V₂CoNiSi₂ [P4̄m2, No. 115], -1% (001) biaxial strain by mBEEF (remark: doubtful) -> magnetic moment per atom 0.2 μB per atom
W₂CoPt [Pmmm, No. 47] by r2SCAN+SOC -> magnetic moment per atom 0.3 μB per atom
Rh2Ni7 [Fmmm] by AM05 -> magnetic moment per atom 0.7 μB per atom
Fe₅Pd [P3̄m1, No. 164] by HISS -> magnetic moment per atom 2.5 μB per atom
FePd₆Ir [P4/mmm, No. 123] by r²SCAN (remark: doubtful) -> magnetic moment per atom 0.4 μB per atom
Fe₂Ir [C2/m, No. 12] by GGA-PBEsol -> magnetic moment per atom 1.7 μB per atom
RuCo [Pmma, No. 51] by LAK -> magnetic moment per atom 1.0 μB per atom
CrOF₂ [C2/c, No. 15] by AM05 -> magnetic moment per atom 0.5 μB per atom
Ti4Fe2IrRh [P4/mmm] by GGA-PBEsol -> magnetic moment per atom 0.2 μB per atom
MnB₂GeO₆ [R3̄, No. 148], AFM stacking of FM (101̄1) layers by GGA-PBEsol -> magnetic moment per atom 0.0 μB per atom
Fe₂Rh₅Si [Pbam, No. 55] by GGA-PBEsol -> magnetic moment per atom 1.1 μB per atom
Ba₃Cr₂O₈ [R3̄m, No. 166] by HSE -> magnetic moment per atom 0.2 μB per atom
Ta₅Mn₄Co [P4/mmm, No. 123] by r²SCAN -> magnetic moment per atom 0.2 μB per atom
C₁₄H₈CuN₆O₂ [P1̄, No. 2], external pressure of 3 GPa by r2SCAN+D3(BJ) -> magnetic moment per atom 0.0 μB per atom
Co3Ni5 [P4/mmm] by DFT-LDA -> magnetic moment per atom 1.0 μB per atom
Co₅Pt₂Ni [R3m, No. 160] by GGA-PBEsol -> magnetic moment per atom 1.2 μB per atom
Ti3Cr2C2N3 [R3m] by GGA-PBEsol -> magnetic moment per atom 0.4 μB per atom
Ni₇Si [Fm3̄m, No. 225], uniaxial [111] strain of +2.4%, laterally clamped by SOGGA -> magnetic moment per atom 0.3 μB per atom
TiFeCoGe [F4̄3m, No. 216], at the lattice parameters of CrFeCoGe by GGA-PBEsol -> magnetic moment per atom 0.2 μB per atom
Fe₃CuPtNi₇ [Pmmm, No. 47] by r²SCAN -> magnetic moment per atom 1.2 μB per atom
Gd₂CoAl₄Si₂ [I4/mmm, No. 139], shear strain of +1.5% between the [110] and [001] directions by GGA-PBEsol -> magnetic moment per atom 1.6 μB per atom
UAl₃ [Pm3̄m, No. 221], +0.75% [001] uniaxial strain by TM (remark: not the ground state) -> magnetic moment per atom 0.6 μB per atom
U₂BiN₂ [I4/mmm, No. 139], +1.6% (001) biaxial strain by DFT-LDA -> magnetic moment per atom 0.6 μB per atom
Fe₄ZnGa₃ [R3̄m, No. 166], uniaxial [11̄00] strain of -2.4%, laterally clamped by r²SCAN -> magnetic moment per atom 1.2 μB per atom